Computed values

adsorbate-free Ru (0001) facet, surface Ru atom (bonded to 9 Ru, and to 2 C of the adsorbate; 0.1 Å above the adsorbate-free surface's top heavy atom) beside intact adsorbed RuCpEt(CO)2, coverage = 0.99/nm2
functional: r2SCAN+rVV10
remark: at best metastable, as a reacted form is lower
Ru-Ru bond length (min): 2.67 Å
maximum bond distance r_max(Ru–Ru): 2.76 Å
d_min(Ru_surf–C_ads): 2.23 Å
length of the longest ruthenium–carbon bond to the adsorbed species: 2.53 Å